compound  space group  system  method  remark  result
dissociation of adsorbed SiF₄ into adsorbed SiF₃ and adsorbed F on Si-terminated MnP-type RhSi(011) (axes b < a < c) precovered with 15.2 Si atoms/nm²  -  1.58 nm² surface supercell  optB88-vdW//rev-vdW-DF2  the same calculation in rev-vdW-DF2 missed its lab check on clean surfaces' barriers; it binds differently on the clean surface  TS energy shift, covered minus clean surface, gas-referenced 0.11 eV
In-Ga-Zn oxide (amorphous, 10:1:1 metal atomic ratio)  -  In atom (bonded to 6 O; 3.87 Å from the defect) at an O vacancy with one H 3.6 Å away (charge -1; as H on metal; the missing O was bonded to 3 In and 1 Zn; the metals nearest to the vacant site are In at 1.7 Å, In at 2.0 Å, In at 2.3 Å, In at 3.5 Å and In at 3.9 Å)  DFT-r2SCAN  such values missed their lab check, which had only other elements; a learned potential made the glass; it may ionize in a larger cell; metals trap two of the electrons, and in HSE06 such forms are almost never as stable as charge +1  QCC C_Q for In-115 -231 MHz; quadrupolar asymmetry parameter ηQ 0.18
In-Ga-Zn oxide (amorphous, 3:1:1 metal atomic ratio)  -  O atom (bonded to 3 In and 1 Zn; 3.27 Å from the defect) at interstitial H (charge -1; as a hydroxyl; nearest metals In at 2.6 Å, Zn at 2.8 Å, In at 2.8 Å, In at 2.9 Å and In at 3.0 Å)  DFT-r2SCAN  such values missed their lab check; a learned potential made the glass; it may ionize in a larger cell; metals trap two of the electrons, and in HSE06 such forms are almost never as stable as charge +1; includes a lasting rearrangement of the glass  NQCC C_Q for ¹⁷O -2.11 MHz; quadrupolar asymmetry parameter ηQ 0.38
a (101) superlattice of rutile TiO2 and HfO2  -  3 and 1 cation planes in turn, stress-free, space group Pc, the ideal rutile cell's axes  DFT-PBEsol  the same calculation in PBEsol on the r2SCAN+rVV10 structure missed its lab check; the rutile cell can't hold a distortion that may lower it  electronic contribution to the permittivity along a 6.38; electronic dielectric constant ε∞ along b 6.45; optical permittivity ε∞ along c 7.49
zincblende SiC  -  complex formed by a missing Si atom and antisite C on the Si sublattice, 3C polytype, charge state -1, point group Cs  DFT-r2SCAN  -  shortest C–C bond length at the defect 1.571 Å; net integrated spin magnetization 3 Bohr magnetons
Si₀.₅Ge₀.₅(100)-(2×1):H (one H per dimer atom)  -  etch step H(g) → H (on the site's neighbour Si), with none of the surface's bonds parted (the first reaction of H• near the Si-Si back bond of (*Si)2SiH2; once the site has reacted with 1 H2), near the site: one Si that starts bonded to Si at 2.35, Si at 2.36, Si at 2.39 and Ge at 2.41 Å, 1.22 nm² cell  r2SCAN+rVV10  one random arrangement of the alloy  length of the new silicon–hydrogen bond in the reaction product 1.55 Å
the aqueous oxidation of the Si-Si bond of SiH(OH)-Si on an edge of a ten-atom cage cut from silicon and capped with H, as on a (100) face (a cluster model of silicon) by H2O2 with F⁻  -  3 further explicit waters, etchant at 1 mol/L, its parts already together, multistep oxidation  ωB97M-V/C-PCM//B3LYP-D4  this method missed its lab check  Gibbs free energy of the reactant complex relative to the separated reactants at 25 °C 13.2 kJ mol⁻¹; ΔG‡(TS1) relative to separated reactants (Si–O formation + 2 H transfers, 25 °C) 58.8 kJ mol⁻¹; relative Gibbs energy of the intermediate adduct (25 °C, separated reactants taken as zero) 46.1 kJ mol⁻¹; Gibbs free energy of TS2 (Si–O bond formation, Si–Si and O–O bond cleavage, 2 H transfers) relative to the separated reactants at 25 °C 50.5 kJ mol⁻¹; ΔG(separated reactants → product complex) at 25 °C -488.4 kJ mol⁻¹
zinc-blende CdTe  F-43m  Re on Cd's site, net spin 1 μB at charge +2 and 0 μB at charge +1  DFT-r2SCAN  from an extrapolated curve; such barriers missed their lab check, and real ones can be far lower  classical hole-capture energy barrier from the crossing of the configuration-coordinate curves, initial charge +1 0.00 eV
F-terminated monoclinic HfO₂(001) (7.6 bridging F/nm²)  -  surface Hf atom (bonded to 4 O, 2 F and H; 1.1 Å below the adsorbate-free surface's top heavy atom) beside intact adsorbed Si2H6, 0.95 nm⁻² coverage  r2SCAN ΔSCF on r2SCAN+rVV10 geometries  its lab check passed, but had no case like this; one of several forms of this termination; the surface is metastable, as it has a lower form; less sure for a transition metal in a compound  Hf 4f7/2 binding energy shift relative to the substrate peak 0.10 eV; Hf 4f7/2 CLS in the initial-state approximation, relative to the substrate peak -0.12 eV; final-state term of ΔEB(Hf 4f7/2) relative to the substrate peak 0.22 eV
N_Si–H complex near the Si(001)/HfO₂ interface  -  at a depth of 2.1 Å in Si, measured from interface 1 between its upper (001) face and HfO₂  TASK  one site in one model; a metastable level in HSE06; its depth differs with its charge; the same calculation in HSE06 missed its lab check  (+2/+1) charge transition level above the Si VBM 0.52 eV
clean (110) surface of molybdenum  -  band of the O-H stretch of OH bonded to three Mo (one mode per cell) at the reacting site after the step H2O → OH* + H* (H2O dissociates at a bond to H), 1.1 nm² supercell  r2SCAN+rVV10  the product may have lower forms  average length of the stretching bonds 0.964 Å; longitudinal Cartesian force constant between the bonded atoms 48.6 eV/Å²
In-Ga-Zn oxide (amorphous, 1:1:2 metal atomic ratio)  -  O atom (bonded to 2 In and 2 Zn; 3.24 Å from the defect) at an O vacancy (charge +2; the missing O was bonded to 2 In and 2 Zn; nearest metals Zn at 2.3 Å, In at 2.3 Å, In at 2.4 Å, Zn at 2.9 Å and Zn at 3.2 Å)  LAK on r2SCAN geometries  such values missed their lab check; a learned potential made the glass; includes a lasting rearrangement of the glass; the sign means little, as η is near 1  NQCC C_Q for ¹⁷O 1.90 MHz
bare amorphous InGaZnO4  -  etch step (*Br)(*OH)GaBr2 → the surface without it + GaBr3(g) (GaBr3 leaving; once the site has reacted with 3 HBr), at the Ga that starts bonded to O at 1.93, Br at 2.28, Br at 2.28 and Br at 2.39 Å, whose 1.93 Å bond breaks, 1.16 nm² cell  rev-vdW-DF2//r2SCAN+rVV10  not checked against measurements; it's only for a move to another site; one patch of a glass that a learned potential made  reaction energy to the adsorbed final state, before desorption 0.08 eV
CH₃OH on Ir(111) with 9.7 preadsorbed O atoms per nm²  -  1.03 nm² surface supercell  rev-vdW-DF2  the layer rearranges into a higher form than its reference, and a lower one may exist; the search may have missed a lower arrangement of the layer  d_min(O–Ir), adsorbate O to surface Ir 2.24 Å; maximum C-H bond length within the adsorbate 1.10 Å; d(C–O) in the adsorbate 1.45 Å; d(O–H) in the adsorbate 0.98 Å
N-decorated regular Ge-Ge bond near the GeO₂/Ge(001) interface  -  1.1 Å from interface 1 on the Ge side  DFT-r2SCAN  one site in one model; a metastable level in HSE06; the defect moves or rebonds away from this site; includes a wider rearrangement of the stack; the same calculation in HSE06 missed its lab check  (+1/0) charge transition level above the Ge VBM 0.18 eV
hydroxylated (0001) surface of α-Al₂O₃ with a bridging OH density of 15.3 nm⁻²  -  reaction O-H* + Mn(iPr-amd)2 → O-Mn(iPr-amd)* + HiPr-amd (first ligand exchange; iPr-amd = N,N'-diisopropylacetamidinato), surface cell area 1.37 nm²  HSE06-D3(BJ)//r2SCAN+rVV10  r2SCAN+rVV10 missed its lab check on barriers; crowded by its periodic images  forward reaction barrier from the adsorbed state 0.33 eV; transition-state energy relative to the separated reactants -1.30 eV; reverse barrier height with respect to the products in their adsorbed state 0.07 eV
CCCHCHCC* → CHCHCC* + C2* on Si/Ti-terminated Ti₅Si₃(0001)  -  -  RPBE//rev-vdW-DF2  not checked against measurements; the program warned about an electronic state; an adsorbed atom has sunk below the surface  reaction energy for separately adsorbed reactants and products -1.63 eV
HCl-induced Ti–N bond rupture in the oxidized titanium nitride surface model TiF₃-NH₂ under aqueous conditions  -  3 extra explicit H2O, [preassociated etchant] = 1 M, via initial coordination of the entering group to the metal  DLPNO-CCSD(T)/CBS//B3LYP-D4 plus ωB97M-V/SMD solvation  this method missed its lab check; includes the metal's uptake of water; the metal may hold too few waters  Gibbs free energy of the reactant complex relative to the separated reactants at 25 °C -114.2 kJ mol⁻¹; ΔG‡(TS1) vs. separated reactants (Ti–Cl formation + H transfer, 25 °C) -61.1 kJ mol⁻¹; ΔG(separated reactants → intermediate) at 25 °C, with the bond still intact and a new ligand other than water on the metal -123.0 kJ mol⁻¹; Gibbs free energy of TS2 (Ti–N bond cleavage) relative to the separated reactants at 25 °C -56.6 kJ mol⁻¹; ΔG(separated reactants → product complex) at 25 °C -141.4 kJ mol⁻¹
bromellite (BeO)  -  complex formed by a missing O atom and Cl at the O position, at the energy minimum of the migration path  DFT-r2SCAN  the pair may not be bound; a rival form or path lies close; not checked against measurements  relaxation volume at charge +3, Fermi level at the top of the valence band 18.5 Å³; Ω_rel for q = +3 with EF at the conduction-band minimum 42.2 Å³
ScAl  Pm3̄m, No. 221  suspended 1.08 nm diameter [100]-oriented nanowire, Al₈Sc₈ per period, 16 atoms in total  DFT-r2SCAN  this method missed its lab check on elements' work functions; magnetic here, unlike the bulk, perhaps spuriously  WF 3.57 eV
Re  P6₃/mmc, No. 194  substitutional Mn dopant  optB86b-vdW on r2SCAN geometries  -  Mn magnetic moment 1.39 Bohr magnetons
ZnO  -  complex formed by a missing Zn atom and S at the O position, charge -2, Cs symmetry, local vibrational mode: the highest of 4 found about its light atoms, in a phonon gap  PBEsol at r2SCAN's lattice  its lab check passed, but had no case like this  ω_harm 339 cm⁻¹
amorphous Ga-Zn oxide (Ga:Zn = 5:1)  -  O atom (bonded to 2 Ga and 1 Zn at 1.86 to 2.01 Å), defect-free, quenched sample 5  DFT-r2SCAN  such values missed their lab check; a learned potential made the glass  NQCC C_Q for ¹⁷O 5.51 MHz; quadrupolar asymmetry parameter ηQ 0.46
clean (110) surface of tungsten  -  C atom (in CH3; bonded to 3 H, and to 3 W of the surface) of the adsorbed product of the step AlMe2(OiPr) → AlMe(OiPr)* + Me*, 0.88 nm⁻² coverage  r2SCAN on r2SCAN+rVV10 geometries  the product may have lower forms  ground-state QTAIM charge of C -0.65 e; C Bader charge (core-hole state, incl. hole charge) -1.31 e; ΔN_Bader of the adsorbate (core-hole state minus ground state, overestimates charge transfer) 0.63
MoN  Pnma, No. 62  Brᵢ diffusion, kick-out geometry at rest (Br replaces N, which is ejected), at the highest saddle point of 3D diffusion, nearest neighbours 6 N + 4 Mo, N and Mo host atoms relaxed off their sites  DFT-r2SCAN  rough, from a coarse k-mesh  relaxation volume 28.8 Å³
Ti₂CN  I4₁/amd, No. 141  B at a vacancy trap on the N sublattice, B coordinated to 6 Ti, one C atom shifted from its own site onto the N sublattice  DFT-r2SCAN  -  energy quantum of the softest of the three localised boron vibrations with the host held fixed 81 meV; B vibrational energy ħω (middle of three modes, frozen host lattice) 83 meV; highest of the three localised-mode energies of boron (frozen host) 83 meV
gallium zinc oxide (amorphous, 2 Ga per 1 Zn)  -  O atom (of a hydroxyl; neighbours Ga at 1.88 Å (which has 5 O), Zn at 1.90 Å (4 O); H at 0.989 Å; 0.99 Å from the defect) at interstitial H (charge +1; as a hydroxyl; nearest metals Ga at 2.4 Å, Zn at 2.5 Å, Zn at 2.6 Å, Ga at 2.7 Å and Ga at 3.0 Å)  LAK on r2SCAN geometries  such values missed their lab check; a learned potential made the glass; includes a lasting rearrangement of the glass  NQCC C_Q for ¹⁷O 6.07 MHz; quadrupolar asymmetry parameter ηQ 0.50
Q³ α-cristobalite SiO₂(101) surface (4.9 SiOH nm⁻²)  -  band of the O-H stretch of OH bonded to Si (one mode per cell) at the reacting site after the step Ru(chd)(CO)3 → Ru(chd)(CO)2* + CO (chd = 1,3-cyclohexadiene), 1.6 nm² supercell  r2SCAN+rVV10  not checked against measurements; the product may have lower forms  infrared intensity per cell for polarization perpendicular to the surface 13 km/mol
BP  F-43m  Zr on B's site at the coherent twin boundary on (111), a rotation twin, charge +1  r2SCAN (VASP)  not checked against measurements; uncertain by about 0.005 eV from the potential step across the fault  dopant segregation energy at the site closest to the fault plane, taken from the side of the polar fault with the lower dopant energy, negative values meaning segregation is favored 0.239 eV; dopant segregation energy at the most favorable site near the fault, taken from the side of the polar fault with the lower dopant energy, negative values meaning segregation is favored -0.081 eV
an extra Fe atom in organosilicate glass (SiCOH) with two methyl groups to three Si  -  mean over cells' lowest sites  DD-PBE0 on r2SCAN geometries  not checked against measurements; the glass is a bond-switching model  (+2/+1) double donor level above the valence band 5.03 eV; (+1/0) donor level above the valence band 5.70 eV; (0/-1) acceptor level above the valence band 8.22 eV
Si₂H₆* → SiH₃SiH₂* + H* step on Si-terminated t-MoSi₂(112) at a PF₃ precoverage of 4.0 nm⁻²  -  1.24 nm² surface supercell  harmonic transition-state theory on RPBE//rev-vdW-DF2  the surface itself rearranges; the layer rearranges into a lower form than its reference; an adsorbed state may be short-lived; the layer has a lower arrangement that the search missed; counts from the reactant's rearranged layer; the top may be too high, as its layer is in a higher form than the reactant's; the search may have missed a lower arrangement of the layer; the reactant is unbound in this method, so this means little  log10 kf(200 °C) in s⁻¹ 5.2; log10 kf(300 °C) in s⁻¹ 6.3; log10 kf(400 °C) in s⁻¹ 7.1
Si–Ge bond cleavage in SiH₂(GeH₃)-GeH₃ (a cluster model of SiGe) by HF in aqueous solution  -  6 extra explicit H2O, [etchant] = 1 M, associative pathway  ωB97M-V/C-PCM//B3LYP-D4  this method missed its lab check; no saddle was found, so a constrained structure stands in for it  Gibbs free energy of TS2 (Si–Ge bond cleavage) relative to the separated reactants at 25 °C 103.1 kJ mol⁻¹